1. HfB$_2$ (hafnium diboride) (P6/mmm, #191), Sn dissolved, element-rich limits at μ$_i$ = μ$_i$(pure element) or where a vacancy formation energy reaches zero, other compounds neglected: optB86b-vdW on r²SCAN geometries (remark: not checked against measurements; may not be converged with the cell's size; this route is in doubt) activation energy for interstitial diffusion at equilibrium under Hf-rich conditions, referenced to the most stable site 10.41 eV, activation energy for interstitial diffusion at equilibrium under B-rich conditions, referenced to the most stable site 12.84 eV